Calculated properties

Calculations on TmPtGe₂ (Immm, no. 71) with DFT (r2SCAN) yield a mean ε2 over 800–2500 nm (interband only, no Drude term) of 21. Calculations on C₁₂H₁₇N₃O₂S (Pc, no. 7) with r²SCAN+rVV10 yield a formation enthalpy of -0.16 eV atom⁻¹. Calculations on CsMnTe₂ (C2/m, no. 12) with r²SCAN+rVV10 yield an electron occupation of the 5p subshell per cesium atom of 6.0, a normalized first moment of the occupied Cs 5p projected density of states about the VBM of -9.25 eV, an electron occupation of the 3d subshell per manganese atom of 5.5, a normalized first moment of the occupied Mn 3d projected density of states about the VBM of -3.30 eV, an electron occupation of the 5s subshell per tellurium atom of 1.9 and a normalized first moment of the occupied Te 5s projected density of states about the VBM of -10.95 eV. Calculations on LaIrCl (P3̄m1, no. 164) with r²SCAN+rVV10 yield a calculated electronic band gap of 0.00 eV. With DFT (r2SCAN), we obtain for ZrV₂Pd₉ (R3̄m, no. 166) a Vzz at the Zr nucleus of -2.79 ×10²¹ V/m², a η of the EFG at Zr of 0.00, an abs(CQ) for Zr of 11.9 MHz, a highest nuclear quadrupole resonance frequency of zirconium of 3.57 MHz, a Vzz at the V nucleus of 0.13 ×10²¹ V/m² and a η of the EFG at V of 0.00. With DFT (r2SCAN), we obtain for Ca4PNBr2 (P2/m) an effective mass of electrons in the [101̄] direction of 1.8 m_e and a conduction-band effective mass normal to that direction of 0.40 m_e. Calculations on Pt₂ZnGa₄ (R3̄m, no. 166) with DFT (r2SCAN) yield a partial DOS of Pt 5d states at EF per eV and Pt atom of 0.24, a partial DOS of Zn 3d states at EF per eV and Zn atom of 0.010, a partial DOS of Ga 4s states at EF per eV and Ga atom of 0.071 and a partial DOS of Ga 4p states at EF per eV and Ga atom of 0.48. With DFT (r2SCAN), we obtain for Ca₄MgPt (F4̄3m, no. 216) a formation enthalpy of -0.46 eV atom⁻¹. Calculations on KHg₂RuCl₈ (P1̄, no. 2) with r²SCAN+rVV10 shifted to the HSE06 gap yield a refractive index at 589 nm in a direction 19° from the b axis of 1.94, a refractive index n for 589 nm light polarised at 22° to the c axis of 2.03 and an index of refraction at 589 nm along a principal axis tilted 22° from a of 2.11. Calculations on ordered Mg₀.₅Zn₀.₅Te (Pmc2₁, no. 26) with r²SCAN+rVV10 yield an elastic constant C44 of 14.9 GPa, an elastic constant C55 of 13.7 GPa and an elastic constant C66 of 15.1 GPa. With DFT (r2SCAN), we obtain for NiRh₂Ir (I4/mmm, no. 139) a ⟨q_Bader⟩(Ni) of 0.28 e, a ⟨q_Bader⟩(Rh) of -0.02 e and a ⟨q_Bader⟩(Ir) of -0.24 e. Calculations on Co₅Zn (P6̄2m, no. 189) with DFT (r2SCAN) (remark: metallic, and in good metals electrons carry most of the heat) yield a bulk modulus divided by modulus of rigidity of 2.31, a longitudinal speed of sound of 5.88 km s⁻¹, a shear sound velocity of 3.08 km s⁻¹, an average sound velocity of 3.45 km s⁻¹, a Debye temperature of 461 K and a minimum lattice thermal conductivity κ_min of 1.4 W/m·K. With DFT (r2SCAN), we obtain for SrLaTa₂O₃N₃ (P1, no. 1) an electron mass 20° off the [110] direction of 0.35 m_e, an electron mass 20° off the [11̄0] direction of 0.52 m_e and an electron effective mass perpendicular to the ab plane of 10 m_e. Calculations on Ca3Au7Sn4 (Imm2) with DFT (r2SCAN) yield a Fermi-level DOS including spin-orbit effects of 0.36 per eV per atom. With DFT (r2SCAN), we obtain for Y₂Ni₃Ga₄Al (P4̄m2, no. 115) a bulk modulus B0 of 114 GPa. With DFT (r2SCAN), we obtain for Ta₅Nb₄Ir (P4/mmm, no. 123) a L* value of 81, a CIELAB a* of 3, a yellowness (b*) of 9 and a CIELAB chroma of 10.